Calculated properties

| Formula | Case | Functional | Mean bond length of Zn (inside a domain) [Å] | Mean bond length of Mg (inside a domain) [Å] | Mean bond length of Zn (at the wall) [Å] | Mean bond length of Mg (at the wall) [Å] |
|---|---|---|---|---|---|---|
| wurtzite Zn0.667Mg0.333O, 180° domain wall, (21-30) wall plane | stepped IDB* (a kink each 2½ cells), propagating through movement of those kinks, one randomly drawn configuration (216 sites) | r²SCAN+rVV10 | 1.971 | 1.960 | 1.971 | 1.958 |